DFT results

Within DFT-PBE, Ir₂PtNiSi₄ (Pm) (ε_[001] = +3%, uniaxial) is found to have a density of states within about 0.2 eV of the Fermi level of 0.275 states/eV per atom, an energy relative to the unstrained cell of 7.404 meV/atom and a uniaxial stress, positive in tension of 5.545 GPa. Within DFT-PBE, LaRu₃Si₂ (P6/mmm) (under biaxial strain of -1% in the (101̄0) plane) is found to have a density of states within about 0.2 eV of the Fermi level of 0.864 states/eV per atom. Within DFT-PBE, a sheet of Ag2Ga2SeSTe2 is found to have a density of states within about 0.2 eV of the Fermi level of 0.326 states/eV per atom. Within WC, Fe₂Sb (P4/nmm) is found to have a density of states within about 0.2 eV of the Fermi level of 0.841 states/eV per atom, a spin polarisation near the Fermi level of -30.62 % and a largest spin moment on one atom of 2.454 μB. Within DFT (LDA), rock-salt HfN (Fm-3m) is found to have a density of states within about 0.2 eV of the Fermi level of 0.298 states/eV per atom. Within LAK, Zr2TiVSi4 (Pmm2) (at 9 GPa) is found to have a density of states within about 0.2 eV of the Fermi level of 0.430 states/eV per atom. VN (P6₃/mmc) (in the unit cell of MoN) was studied in PBE+rVV10L, where its density of states within about 0.2 eV of the Fermi level equals 0.496 states/eV per atom and its mean Fermi velocity equals 2.437 10⁵ m/s. Within DFT-r2SCAN, TiTaC₂ (R3̄m) is found to have a density of states within about 0.2 eV of the Fermi level of 0.258 states/eV per atom. LiPd₂Zn (Fm3̄m) was studied in DFT-PBE, where its density of states within about 0.2 eV of the Fermi level equals 0.178 states/eV per atom and its mean Fermi velocity equals 10.22 10⁵ m/s. Within RPBE, V (Im3̄m) (under an applied pressure of 6 GPa) is found to have a density of states within about 0.2 eV of the Fermi level of 1.774 states/eV per atom and a mean Fermi velocity of 3.914 10⁵ m/s. Within DFT (LDA), ZrTi4N5 (R-3m) (+1.6% biaxial strain in the (0001) plane) is found to have a density of states within about 0.2 eV of the Fermi level of 0.394 states/eV per atom, an energy relative to the unstrained cell of 7.963 meV/atom and a mean in-plane stress, positive in tension of 8.379 GPa. ZrTi2O (Cmmm) was studied in TPSS, where its density of states within about 0.2 eV of the Fermi level equals 0.698 states/eV per atom.